## Pd5Au2Cu (Pbam), neutral Pd vacancy (site 1 of 3), 32-atom cell, from the pure elements
PET-OMAD-S (machine-learned potential) results
formation energy: 1.4 eV

## SrNiGa<sub>3</sub> (I4mm, tetragonal), neutral Ga vacancy (V<sub>Ga</sub>) (5-fold site), 25-atom cell, from the pure elements
PBEsol results
formation energy: 1.5 eV

## Al<sub>5</sub>Ge (Cmmm, orthorhombic), neutral B interstitial (B<sub>i</sub>), 36-atom cell, Ge-rich
r2SCAN results
formation energy: 0.9 eV

## Sc<sub>2</sub>Co<sub>3</sub>Pt (R-3m, rhombohedral), neutral Sc vacancy (V<sub>Sc</sub>), 24-atom cell, from the pure elements
LDA results
remark: doubtful: it includes the strain energy of another functional's geometry
formation energy: 3.5 eV

## ScAl5N6 (P31m), neutral Al vacancy (site 2 of 2), 36-atom cell, from the pure elements
r2SCAN results
formation energy: 9.8 eV

## Hf<sub>6</sub>CuAs<sub>2</sub> (P31m, trigonal), neutral Hf on the As site (Hf<sub>As</sub>), 27-atom cell, from the pure elements
PBEsol results
formation energy: 4.0 eV

## AsNbO<sub>4</sub> (P-1, triclinic), neutral Cu interstitial (Cu<sub>i</sub>), 36-atom cell, from the pure elements
SOGGA results
remark: doubtful: it includes the strain energy of another functional's geometry
formation energy: 1.9 eV

## Fe6B2Si (Immm), neutral Fe vacancy (3-fold site), 36-atom cell, from the pure elements
optB88-vdW results
remark: doubtful: it includes the strain energy of another functional's geometry
formation energy: 1.3 eV

## Zn<sub>3</sub>SSe<sub>2</sub> (Cm, monoclinic), neutral Se vacancy (V<sub>Se</sub>) (site 4 of 4), 36-atom cell, from the pure elements
PBEsol+D3(BJ) results
remark: doubtful: it includes the strain energy of another functional's geometry
formation energy: 4.4 eV

## Hf<sub>3</sub>GaN (Cmcm, orthorhombic), neutral Hf self-interstitial (Hf<sub>i</sub>), 30-atom cell, from the pure elements
HSE06 results
remark: doubtful: it includes the strain energy of another functional's geometry
formation energy: 7.0 eV

## NiRhF<sub>6</sub> (P312, trigonal), neutral H interstitial (H<sub>i</sub>), 24-atom cell, from the pure elements
r2SCAN results
formation energy: -1.2 eV

## HgZn<sub>7</sub>S<sub>8</sub> (Cm, monoclinic), neutral Zn vacancy (V<sub>Zn</sub>) (site 4 of 7), 32-atom cell, from the pure elements
r2SCAN+D3(BJ)-ATM+SOC results
remark: doubtful: it includes the strain energy of another functional's geometry
formation energy: 4.6 eV

## Mg<sub>3</sub>Y<sub>4</sub>Ir (P4/mmm, tetragonal), neutral Y on the Ir site (Y<sub>Ir</sub>), 32-atom cell, from the pure elements
r2SCAN results
formation energy: 2.9 eV

## RuCuCo2Al4 (I4/mmm), neutral Cu-on-Ru antisite, 32-atom cell, from the pure elements
r2SCAN+SOC results
formation energy: 1.1 eV

## SrMgAl<sub>3</sub> (I-4m2, tetragonal), neutral Mg vacancy (V<sub>Mg</sub>), 45-atom cell, from the pure elements
SevenNet-0 (machine-learned potential) results
formation energy: 0.4 eV

## Ge3Si (R-3), neutral Ge vacancy, 64-atom cell, Si-rich
HSE06 results
remark: doubtful: it includes the strain energy of another functional's geometry
formation energy: 1.8 eV

## HfZrCoSi2 (C2/m), neutral C interstitial, 30-atom cell, from the pure elements
HSE06 results
remark: doubtful: it includes the strain energy of another functional's geometry
formation energy: 0.8 eV

## LaRuRhAs<sub>2</sub> (I-4m2, tetragonal), neutral Rh vacancy (V<sub>Rh</sub>), 25-atom cell, from the pure elements
r2SCAN results
formation energy: 0.9 eV

## Pb<sub>5</sub>Sn<sub>2</sub>S<sub>5</sub>Se<sub>2</sub> (Cm, monoclinic), neutral S vacancy (V<sub>S</sub>) (site 5 of 5), 42-atom cell, from the pure elements
MS2 results
remark: doubtful: it includes the strain energy of another functional's geometry
formation energy: 2.2 eV

## MgTa<sub>3</sub>Fe<sub>8</sub> (Cm, monoclinic), neutral Fe vacancy (V<sub>Fe</sub>) (site 2 of 4), 36-atom cell, from the pure elements
PET-OMat-S (machine-learned potential) results
formation energy: 2.1 eV

## Ta<sub>3</sub>Mo<sub>5</sub> (Im-3m, cubic), neutral Ta on the Mo site (Ta<sub>Mo</sub>) (next to 8 Mo), 32-atom cell, Mo-rich
SevenNet-0 (machine-learned potential) results
formation energy: 0.4 eV

## ZrRuPdGa (I-4m2, tetragonal), neutral Ru vacancy (V<sub>Ru</sub>), 32-atom cell, from the pure elements
PBEsol results
formation energy: 1.2 eV

## CaPd2In7 (I4/mmm), neutral In vacancy (10-fold site), 30-atom cell, from the pure elements
r2SCAN+D3(BJ) results
formation energy: 2.2 eV

## Ti<sub>2</sub>Ir<sub>2</sub>Au (P4/mbm, tetragonal), neutral Ir self-interstitial (Ir<sub>i</sub>), 30-atom cell, from the pure elements
HSE06 results
remark: doubtful: it includes the strain energy of another functional's geometry
formation energy: 2.8 eV